| crystal | symmetry | case | theory | remark | result |
|---|---|---|---|---|---|
| CsNiMnCl₆ | C2 | - | r2SCAN+U+rVV10 | - | enthalpy of formation -1.41 eV per atom |
| Ti₅NbBi₂ | P4̄m2 | - | DFT (r2SCAN) | - | site-projected magnetic moment of Nb -0.15 Bohr magnetons; site-projected magnetic moment of Bi -0.03 Bohr magnetons |
| Rb4NaNp3O12 | Im-3m | - | r2SCAN shifted to the HSE06 gap | - | direct-transition absorption onset at α = 10 × 10⁴ cm⁻¹ 4.38 eV; direct optical absorption coefficient α at λ = 589 nm 0.00 per μm; ideal solar cell efficiency for a 0.5 μm thick absorber with direct absorption only 0.2 % |
| LiInUBr6 | P-31c | - | r2SCAN+U | - | energy separation between the spin-up and spin-down valence band maxima 0.21 eV; fully spin-polarised energy range at the bottom of the conduction band 1.04 eV |
| KSrF₄ | I4₁/amd | - | DFT (r2SCAN) | - | reflectivity for light of wavelength 450 nm 26 %; reflectivity for light of wavelength 550 nm 29 %; reflectivity for light of wavelength 633 nm 29 %; reflectivity for light of wavelength 650 nm 29 % |
| MgSnF₆ | P312 | - | DFT (r2SCAN) | - | n-type DOS effective mass 0.63 m0; effective DOS Nc (T = 300 K) 1.3e+19 cm⁻³; hole effective mass 9.6 m0; hole DOS effective mass 18 m0; effective valence band density of states (300 K) 2e+21 cm⁻³; energy separation between the two highest valence bands 0.00 eV |
| Y₄AlSiO₈N | P2₁/c | - | r2SCAN shifted to the HSE06 gap | - | direct-transition absorption onset at α = 1 × 10⁴ cm⁻¹ 5.70 eV; theoretical blueshift of the absorption onset from the bandgap 0.46 eV; direct-transition absorption onset at α = 10 × 10⁴ cm⁻¹ 6.50 eV; direct optical absorption coefficient α at λ = 589 nm 0.00 per μm; ideal solar cell efficiency for a 0.5 μm thick absorber with direct absorption only 0.0 % |
| Nb₅Ru₆Al | Immm | ruthenium-99 Mössbauer spectra | DFT (r2SCAN) | - | site-averaged isomer shift δIS (rel. to Ru metal) -0.06 mm/s |
| ScAl₈ | I4/mmm | - | DFT (r2SCAN) | - | reflectivity for light of wavelength 450 nm 78 %; reflectivity for light of wavelength 550 nm 79 %; reflectivity for light of wavelength 633 nm 79 %; reflectivity for light of wavelength 650 nm 79 % |
| C₁₁H₁₅BO₃ | P1̄ | - | r2SCAN+rVV10 | - | effective electron mass at 14° to the ab-plane normal 2.2 m0; effective mass mn* for electrons 23° away from the a axis 4.2 m0; conduction-band effective mass at 18° to the b direction 17 m0 |
| Ba4SrIn | P4/mmm | - | DFT (r2SCAN) | - | d ln M/d ln V -0.15; inverse volume compressibility 11.9 GPa |
| LiIrPbH6 | F-43m | - | DFT (r2SCAN) | - | energy separation between the two highest valence bands 1.48 eV |
| Rb₂PrTmS₄ | P2/m | - | r2SCAN+rVV10 shifted to the HSE06 gap | 4f levels left out | direct-transition absorption onset at α = 1 × 10⁴ cm⁻¹ 3.54 eV; theoretical blueshift of the absorption onset from the bandgap 0.43 eV; direct-transition absorption onset at α = 10 × 10⁴ cm⁻¹ 3.76 eV; direct optical absorption coefficient α at λ = 589 nm 0.00 per μm; ideal solar cell efficiency for a 0.5 μm thick absorber with direct absorption only 1.4 % |
| CsV2S3 | Cmcm | - | r2SCAN+rVV10 | - | atomic volume 25.8 Å³/atom |
| Ca2RuIr3Ga4 | P-4m2 | - | DFT (r2SCAN) | - | Vzz(Ca) 0.07 ×10²¹ V/m²; Ca quadrupolar asymmetry parameter ηQ 0.51; size of the Ca NMR quadrupolar coupling CQ 0.071 MHz; highest nuclear quadrupole resonance frequency of calcium 0.015 MHz; Vzz(Ru) 7.61 ×10²¹ V/m²; Ru quadrupolar asymmetry parameter ηQ 0.00 |
| SrCo(SeO₄)₂ | R3̄ | - | r2SCAN+U shifted to the HSE06 gap | - | static refractive index n(0) 1.83; high-frequency dielectric constant 3.36; n(589 nm) 1.86; long-wavelength birefringence 0.053; birefringence Δn at 589 nm 0.057; Vd 42 |